{"formula": "bare (10-10) surface of GaN", "case": "etch step CH3F(g) → CH3 (on 1 N) + F (on 1 Ga) (CH3F breaking its C-F bond), 0.99 nm² cell", "xc": "r2SCAN+rVV10", "F-C distance at the transition state (a bond that the reaction breaks) [Å]": 2.01, "lower bound on the transition state's imaginary frequency [cm-1]": 481}